Within DD-RSH-CAM with spin-orbit coupling, KSnCl3 in P2_12_12_1, No. 19 is found to have a computed Eg^dir − Eg (DD-RSH-CAM) of 0.29 eV.